Compound	Case	Theory	Remark	Relative enthalpy at 298 K (vs. separated reactants) [kJ mol⁻¹]
intermediate of the gas-phase ligand exchange Ni(CH2CHCH2)Cp + BH3 → NiHCp + BH2CH2CHCH2	singlet, both breaking and forming bonds present	PW6B95-D3(BJ)//ωB97X-D3(BJ)	not checked against measurements	-86.0
reactant complex of the gas-phase ligand exchange Ir(MeCp)(chd) + AlH3 → IrH(chd) + AlH2(MeCp)	singlet; chd: 1,3-cyclohexadiene	ωB97M-V//ωB97X-D3(BJ)	not checked against measurements	-57.6
intermediate complex in the ligand exchange HfI₄ + AlCl₃ → HfClI₃ + AlCl₂I in the gas phase	singlet, both breaking and forming bonds present	PBE0-D3(BJ)//ωB97X-D3(BJ)	not checked against measurements	-93.7
product complex of the gas-phase protolysis Cu(Me-amd) + CH3OH → Cu(CH3O) + HMe-amd	singlet; HMe-amd: N,N'-dimethylacetamidine, Me-amd: N,N'-dimethylacetamidinate	r2SCAN-D4//ωB97X-D3(BJ)	not checked against measurements	-166.4
reactant complex of the gas-phase reaction Al(CH3CH(CH3)O)(CH3)2 + cyclo[NHSiH2NHSiH2] → Al(NHSiH2NHSiH2OCH(CH3)2)(CH3)2	singlet; second reactant: a molecular model of a silazane ring of two Si; surface modeled: silicon nitride	r2SCAN-D4//ωB97X-D3(BJ)	not checked against measurements; a structure keeps a stray imaginary mode	-93.6
the reactant complex of the gas-phase reaction MoOF4 + Si(NH2)4 → Mo(NHSi(NH2)3)(OH)F4	singlet; second reactant: a molecular model of an amino group; surface modeled: silicon nitride	PW6B95-D3(BJ)//ωB97X-D3(BJ)	not checked against measurements	-69.1
reactant complex of the gas-phase reaction Si(CH3)2(N(CH3)2)2 + C6H5OH → Si(CH3)2(OC6H5)(N(CH3)2) + HN(CH3)2	singlet; second reactant: a molecular model of a phenolic hydroxyl; surface modeled: an oxidised carbon mask, or a resist	ωB97M-V//ωB97X-D3(BJ)	not checked against measurements	-39.6
product adduct in the gas-phase ligand-exchange reaction of AlF₃ with Al(CH₃)₃ to give Al(CH₃)F₂ and Al(CH₃)₂F	in the singlet electronic state	r2SCAN-D4//ωB97X-D3(BJ)	not checked against measurements	-233.6
product complex of the gas-phase silylation Ta((CH3)3CN)(N(CH3)2)3 + SiH4 → Ta((CH3)3CN)(N(CH3)2)2(SiH3) + HN(CH3)2	in the singlet electronic state	PBE0-D3(BJ)//ωB97X-D3(BJ)	not checked against measurements	4.1
the reactant complex of the gas-phase abstraction Al(CH3)2Cl + CH3 → Al(CH2)(CH3)Cl + CH4	doublet	r2SCAN-D4//ωB97X-D3(BJ)	not checked against measurements	-34.0
product complex for the gas-phase silylation reaction ZrCl₄ + SiH₂Cl₂ → Zr(SiHCl₂)Cl₃ + HCl	in the singlet electronic state	PBE0-D3(BJ)//ωB97X-D3(BJ)	not checked against measurements	148.2
pre-reaction adduct for gas-phase formation of MoO(CH₃)F₃ and SiF(OSiH₃)₃ from MoOF₄ and Si(CH₃)(OSiH₃)₃	singlet; second reactant: a molecular model of a methyl; surface modeled: a low-k organosilicate	ωB97M-V//ωB97X-D3(BJ)	not checked against measurements	-60.5
the reactant complex of the gas-phase abstraction Ru(CH2CHCHCH2)(PhEt) + OH → Ru(cyclo[C(CHCH3)CHCHCHCHCH])(CH2CHCHCH2) + H2O	doublet; PhEt: ethylbenzene	r2SCAN-D4//ωB97X-D3(BJ) (ωB97X-V for some structures)	not checked against measurements	-151.5
reactant-side complex (gas-phase ligand exchange, AlCl₃ + AlH(CH₃)₂ → AlHCl₂ + Al(CH₃)₂Cl)	in the singlet electronic state	PBE0-D3(BJ)//ωB97X-D3(BJ)	not checked against measurements	-127.1
reactant complex (RC) of the oxidative addition RhCl(CO)₂(g) + SiH₂Cl₂(g) → Rh(SiH₂Cl)Cl₂(CO)₂(g)	in the singlet electronic state	PBE0-D3(BJ)//ωB97X-D3(BJ)	not checked against measurements	-78.0
the product complex of the gas-phase protolysis Rh(acac)(cod) + HI → Rh(cod)I + Hacac	singlet; Hacac: acetylacetone (enol), acac: acetylacetonate, cod: 1,5-cyclooctadiene	PBE0-D3(BJ)//ωB97X-D3(BJ)	not checked against measurements	-79.2